Comparing methods with experiment: cohesive energy

### Al (Fm-3m)
| source | value | notes |
|---|---|---|
| r2SCAN meta-GGA | 3.59 eV/atom | calculated |
| r2SCAN+rVV10 | 3.74 eV/atom | calculated |
| DFT (PBE) | 3.43 eV/atom | calculated |
| expt. | 329.7 kJ/mol, or 3.417 eV per atom | A1 (fcc), enthalpy of atomisation |
| expt. | 324 kJ/mol, or 3.36 eV per atom | fcc, 0 K |

### rock-salt VC (Fm-3m)
| source | value | notes |
|---|---|---|
| r2SCAN+rVV10 | 6.89 eV/atom | calculated |
| DFT (PBE) | 7.06 eV/atom | calculated |
| r2SCAN meta-GGA | 6.68 eV/atom | calculated |
| expt. | 6.865 eV per atom | NaCl-type |
| expt. | 6.93 eV per atom | NaCl type |
| expt. | 7.315 eV per atom | NaCl type |
| expt. | 6.9 eV per atom | cubic, atomization energy from thermochemical data at 298 K |

### Bi2Te3 (R-3m)
| source | value | notes |
|---|---|---|
| DFT (PBE) | 2.7 eV/atom | calculated |
| r2SCAN+rVV10 | 2.76 eV/atom | calculated |
| expt. | 2.34 eV per atom | heats of formation |

### B33 ZrNi
| source | value | notes |
|---|---|---|
| r2SCAN+rVV10 | 5.9 eV/atom | calculated |
| the RPA on formation and cohesion (on r2SCAN's orbitals) | 5.54 eV/atom | calculated |
| RPA, on the r2SCAN structure | 5.54 eV/atom | calculated |
| r2SCAN meta-GGA | 5.63 eV/atom | calculated |
| DFT (PBE) | 5.95 eV/atom | calculated |
| expt. | 5.88 eV per atom | B33 (CrB type) |

### 2H-PbI2 (P-3m1)
| source | value | notes |
|---|---|---|
| AFQMC on cohesion (with the RPA's size correction) | 2.751 eV/atom | calculated |
| r2SCAN+rVV10 | 2.74 eV/atom | calculated |
| r2SCAN meta-GGA | 2.54 eV/atom | calculated |
| expt. | 1.97 eV per atom | - |

### BiI3-type AsI3
| source | value | notes |
|---|---|---|
| r2SCAN meta-GGA | 1.87 eV/atom | calculated |
| diffusion Monte Carlo on cohesion (with LDA's fixed nodes) | 1.87 eV/atom | calculated |
| expt. | 1.76 eV per atom | heats of formation |

### KMnO4 (Pnma)
| source | value | notes |
|---|---|---|
| r2SCAN+rVV10 | 4.22 eV/atom | calculated |
| r2SCAN meta-GGA | 4.13 eV/atom | calculated |
| expt. | 2203.8 kJ/mol, or 3.8068 eV per atom | enthalpy of atomisation at 298.15 K |

### rock-salt SrO
| source | value | notes |
|---|---|---|
| diffusion Monte Carlo on cohesion (with LDA's fixed nodes) | 5.18 eV/atom | calculated |
| r2SCAN meta-GGA | 5.29 eV/atom | calculated |
| AFQMC on cohesion (with the RPA's size correction) | 5.21 eV/atom | calculated |
| AFQMC | 5.22 eV/atom | calculated |
| AFQMC, on the r2SCAN structure | 5.21 eV/atom | calculated |
| the RPA on formation and cohesion (on r2SCAN's orbitals) | 5.03 eV/atom | calculated |
| DFT (PBE) | 5.09 eV/atom | calculated |
| diffusion Monte Carlo, on the r2SCAN structure | 5.21 eV/atom | calculated |
| expt. | 5.2 eV per atom | atomization enthalpy at 298 K, from measured heats, thermochemical cycle |
| expt. | 1002 kJ/mol, or 5.193 eV per atom | heats of formation |
| expt. | 239.8 kcal/mol, or 5.199 eV per atom | rock salt |